DFT results

| Compound | Space group | System | experiment | Method | Remark | Result |
|---|---|---|---|---|---|---|
| ordered Mg0.25Zn0.75O | P3m1 | - | - | PET-MAD-S 1.6 (machine-learned potential) | - | atomic volume 11.8 Å³ per atom |
| SnGeSi | P3m1 | neutral vacant Ge site (next to 4 Si), 24-atom supercell, referenced to the pure elements | - | optB88-vdW | doubtful: it includes the strain energy of another functional's geometry | E_f 1.39 eV |
| MgHgTe2 | R3m | (11-20) surface, 9.2 Å film | - | r2SCAN meta-GGA | - | EA 3.98 eV |
| cesium lead bromide | I4/mcm | (100) surface plane, 16.2 Å slab | - | DFT (PBEsol) | - | EA 3.68 eV |
| PtRu2 | R32 | Pd substituting for Ru (next to 6 Pt and 6 Ru), 1/16 substitution | - | r2SCAN meta-GGA | - | lattice parameter along the a axis 4.741 Å; c lattice constant 13.12 Å; average distance from the dopant site to its 12 nearest neighbors 2.740 Å; per-atom volume change ΔV/V0 0.496 % |
| SnCdSi2O6 | C2/c | neutral antisite Si on the Cd sublattice, 40-atom simulation cell | - | r2SCAN meta-GGA | - | mean outward relaxation of the nearest neighbours around the defect 0.084 Å; maximum displacement of a host atom from its unrelaxed position 0.429 Å |
| Zn3HgCdS5 | R3m | - | - | DFT (PBEsol) | - | lowest zone-center optical phonon frequency (negative if imaginary) 24.83 cm-1 |
| ordered Si0.5Ge0.5 | P3m1 | neutral vacant Ge site (next to 1 Ge and 3 Si), 32-atom host supercell, Ge-rich regime | - | PET-OMat-S (machine-learned potential) | - | E_f 3.13 eV |
| A15 Ta3Si | - | Bi substituting for Si, dopant: Bi, 25% | - | DFT (PBEsol) | - | D(E) averaged from about 0.4 eV below to about 0.4 eV above EF 0.725 states/eV per atom |
| α-quartz silica | - | Ge substituting for Si, 1/9 substitution | undoped SiO2 (quartz, P3121): band gap = 9.0 eV (approximate) | PBE+D3(BJ) | - | theoretical largest spacing between adjacent energy levels near the Fermi level 5.284 eV; theoretical E_LUMO − E_HOMO 5.284 eV |
| ordered Cd0.5Hg0.5S | R3m | (11-20) surface plane, 4.2 Å slab | - | DFT (PBEsol) | doubtful: it includes the strain energy of another functional's geometry | surface energy 0.26 J m-2 |
| HfSnO4 | I41/amd | - | - | DFT (PBE) | doubtful: the cell is unstable against strain in DFT | elastic stiffness c11 277.4 GPa; elastic stiffness c12 98.83 GPa; elastic stiffness c13 120.1 GPa; elastic stiffness c33 372.3 GPa; elastic stiffness c44 54.45 GPa |
| Ti2Zr4HfN7 | Cm | C substituting for N (next to 1 Hf, 2 Ti and 3 Zr), dopant: C, 14.3% | - | r2SCAN meta-GGA | - | D(E) averaged from about 0.4 eV below to about 0.4 eV above EF 0.338 states/eV per atom |
| Ga3NaK | I4/mmm | - | - | PET-MAD-S 1.6 (machine-learned potential) | - | enthalpy of formation -0.20 eV atom⁻¹ |
| GeSb2Se4 | R3m | free-standing 2D crystal, layer number N = 1 | - | DFT-LDA | doubtful | EA 5.90 eV |
| scandium aluminate | C2/m | - | - | DFT-LDA | doubtful: it includes the strain energy of another functional's geometry | enthalpy of formation -3.54 eV atom⁻¹ |